Simulation summary

AgRu (space group P-6m2, #187) by PBEsol → average volume per atom 15 A^3/atom
ScInGa2O6 (space group Cm, #8), +2% equibiaxial strain in (001) by PBE (remark: doubtful) → hole conductivity effective mass (directional harmonic mean) 0.990 m_e